Crystal; Symmetry; System; Method; Remark; Result; experimental value
CdClI; -; Br substituting for Cl in a sheet, 1 in 12; DFT-PBEsol; -; conduction band minimum below the vacuum level 3.52 eV; -
tetragonal Ru-Al compound RuAl5; I4/mcm, no. 140; neutral Al vacancy defect (Vac_Al) (2-fold site), 24-atom cell; HSEsol; -; density of states within about 0.4 eV of the Fermi energy 0.375 states/eV per atom; -
tetragonal Ru4GeSi3; P4/mmm, no. 123; -; PET-OMat-S (machine-learned potential); -; K0 238 GPa; -
orthorhombic KAgO2 (potassium silver oxide); Pmmm, no. 47; -; DFT-HSE06; -; "calculated widest DOS gap near the Fermi level EF 2.255 eV; calculated E_LUMO − E_HOMO 2.255 eV"; -
hexagonal Y3PtAl3Si2 (yttrium platinum aluminum silicide); P-62m, no. 189; -; MS-B86bl; -; density of states within about 0.2 eV of the Fermi energy 0.372 states/eV per atom; -
orthorhombic Rh-Pt compound RhPt5; Cmmm, no. 65; (100)-oriented surface, 7.8 Å film; DFT-r2SCAN; -; density of states within about 0.2 eV of the Fermi energy 1.612 states/eV per atom; -
Ti2V3Al; Amm2; -; PET-MAD-S 1.6 (machine-learned potential); -; Debye temperature ΘD from the average sound velocity 379.8 K; -
monoclinic Ru-Co-Ir compound Ru4CoIr7; C2, no. 5; -; r2SCAN+rVV10; doubtful: it includes the strain energy of another functional's geometry; formation enthalpy 0.01 eV atom⁻¹; -
Ti3Pd; Pm-3n; Nb substituting for Ti, 1 in 24; DFT-r2SCAN; -; energy of substitution 0.06 eV; -
monoclinic Hf4Se3STe4; Cm, no. 8; -; r2SCAN+D3(BJ); -; volume 27.8 Å³/atom; -
hexagonal Sc-Mn-Fe compound Sc2Mn3Fe; P63/mmc, no. 194; neutral Mn on the Fe site (Mn_Fe), 36-atom cell; DFT-HSE06; -; "density of states within about 0.4 eV of the Fermi energy 0.649 states/eV per atom; spin polarisation of the electronic states near the Fermi level -67.82 %; net μ_spin per cell 41.53 μB; largest on-site spin moment 3.664 μB"; -
trigonal Ba3Au2Zn2As4 (barium gold zinc arsenide); P-3m1, no. 164; substitutional Mg on the Au site (Mg_Au), 1 in 6; DFT-r2SCAN; -; "lattice parameter along the a axis 4.491 Å; c 16.68 Å; average distance from the dopant site to its 3 nearest neighbors 2.562 Å; lattice volume change on a per-atom basis 0.638 %"; -
tetragonal CaPt3P (calcium platinum phosphide); I4mm, no. 107; (100)-oriented surface, 8.0 Å film; rev-vdW-DF2; doubtful: it includes the strain energy of another functional's geometry; γ_surf 1.35 J/m^2; -
AlP3; R-3m; -; r2SCAN+rVV10; -; volume 17.0 Å³/atom; -
orthorhombic MoSeTe; Imm2, no. 44; free-standing 2D crystal, 2 layers; TASK; -; conduction band minimum below the vacuum level 3.66 eV; -
monoclinic Ba4In2O (barium indium oxide); P21/m, no. 11; neutral In on the Ba site (In_Ba) (site 1 of 3), 28-atom cell; DFT-PBEsol; -; density of states within about 0.4 eV of the Fermi energy 0.768 states/eV per atom; -
tetragonal Ti-Au-Ag compound Ti4AuAg; P4/mmm, no. 123; neutral Ti vacancy defect (Vac_Ti) (next to 4 Ag and 8 Ti), 24-atom cell, from the pure elements; DFT-PBEsol; -; formation energy 2.69 eV; -
monoclinic Hf3TiS5Se3; Cm, no. 8; free-standing 2D crystal, 1 layer; rVV10; -; conduction band minimum below the vacuum level 5.43 eV; -
Cs2ThH2S4; P-1; P substituting for S (next to 2 Th), 1 in 16; DFT-HSE06; -; "calculated widest DOS gap near the Fermi level EF 1.513 eV; calculated E_LUMO − E_HOMO 1.292 eV; net μ_spin per cell 1 μB; largest on-site spin moment 0.580 μB"; -
orthorhombic Pt-Pd-Ag compound PtPdAg14; Amm2, no. 38; -; DFT-r2SCAN; -; "lattice parameter along the a axis 9.455 Å; unit cell dimension b 5.815 Å; c 9.874 Å"; -
monoclinic potassium zirconium fluoride; C2/c, no. 15; (010)-oriented surface, 11.4 Å film; DFT-HSE06; -; conduction band minimum below the vacuum level 0.67 eV; -
hexagonal lead sulphide; P63/mmc, no. 194; (11-20)-oriented surface, 8.1 Å film; DFT-HSE06; -; calculated Eg 1.51 eV; bulk PbS (Fm-3m): band gap 0.4 eV (298 K)
SrInN; -; (100) film, about 10 Å thick (on the ordered crystal's own axes), with Tl for the outermost In; DFT-r2SCAN; -; density of states within about 0.2 eV of the Fermi energy 0.282 states/eV per atom; -
beta-B3Si; -; neutral interstitial B (B_i), 32-atom cell, B-rich; DFT-PBEsol; -; formation energy 3.46 eV; -
orthorhombic Sc-Ag-Ga compound Sc2Ag3Ga2; Cmmm, no. 65; (100)-oriented surface, 10.3 Å film; HISS; doubtful: it includes the strain energy of another functional's geometry; γ_surf 1.13 J/m^2; -
trigonal Y-Zr-Zn compound Y2ZrZn3; P-3m1, no. 164; (10-10)-oriented surface, 8.4 Å film; r2SCAN+SOC; doubtful: it includes the strain energy of another functional's geometry; γ_surf 1.34 J/m^2; -
BiSbOS2; Cmme; As substituting for S (4-fold site), 1 in 12; DFT (LDA); doubtful; "net μ_spin per cell 0.000 μB; largest on-site spin moment 0.000 μB"; -
Cd6S5Se; P-4m2; Zn substituting for Cd (site 1 of 3), 1 in 12; SevenNet-0 (machine-learned potential); -; energy of substitution -0.25 eV; -
orthorhombic Cu2FeSiS4; Pmn21, no. 31; substitutional Ga on the Si site (Ga_Si), 1 in 4; DFT-PBEsol; -; energy of substitution -0.01 eV; -
SrWO4; C2/c; Si substituting for W, 1 in 4; PBE0-1/3; -; "calculated E_LUMO − E_HOMO 3.892 eV; net μ_spin per cell 2 μB; largest on-site spin moment 0.704 μB"; -
CaPd2SiP; I4mm; -; DFT-r2SCAN; without LO-TO splitting; highest phonon wavenumber at q = 0 (without LO–TO splitting) 436 cm⁻¹; -
orthorhombic Sr-Sn compound SrSn4; Cmcm, no. 63; (110)-oriented surface, 4.6 Å film; DFT-PBEsol; -; workfunction 3.28 eV; -